First-principles data

crystal	space group	case	functional	remark	net spin on the atom (in its Voronoi cell) [electrons]
4H-SiC	P63mc	Mg on Si's site next to Mg on Si's site, 4H polytype, charge +1, spin 5/2, on the hexagonal site of Si and the quasi-cubic site of Si, about Cs symmetry, nucleus: C with 3 Si at 1.85 Å and 1 Mg at 2.11 Å, 3.24 Å from the atom with the most spin	r2SCAN on HSE06 geometries	-	0.370
monoclinic HfO$_2$	No. 14	(Lu$_{\mathrm{Hf}}$–Ti$_{\mathrm{Hf}}$) defect complex, charge +2, spin 3/2, about C1 symmetry, nucleus: O with 1 Ti at 1.83 Å, 1 Lu at 2.27 Å and 1 Hf at 2.32 Å, 2.55 Å from the atom with the most spin	r2SCAN on HSE06 geometries	-	0.237
ZrHfO$_4$	No. 7	(Ti$_{\mathrm{Hf}}$–Y$_{\mathrm{Hf}}$) defect complex, polar orthorhombic phase, Hf and Zr in alternate (001) planes, charge 0, spin 1/2, about C1 symmetry, nucleus: Zr with 7 O at 2.03 to 2.25 Å, 3.18 Å from the atom with the most spin	DD-PBE0 on HSE06 geometries	a lower, rearranged state exists	-0.005